1. CuAu-ordered AlGaAs2 (P-4m2): DFT (PBE) (remark: doubtful) relative permittivity εr (electronic contribution, averaged over directions) 12.08, directionally averaged long-wavelength refractive index 3.476
2. In2GaSc3N6 (P31m): PET-OMAD-S (machine-learned potential) G_VRH 50.53 GPa, Hill Young's modulus EH 135.6 GPa, stiffness matrix element C11 231.4 GPa, stiffness matrix element C12 117.2 GPa, stiffness matrix element C13 110.9 GPa, stiffness matrix element C33 166.9 GPa
3. TiVO4 (Cm): DFT (PBE) net magnetization 0.17 μB/atom
4. TiBrCl (P4/nmm), (100) surface plane, 9.2 Å film: DFT (PBE) surface energy γ 0.09 J m-2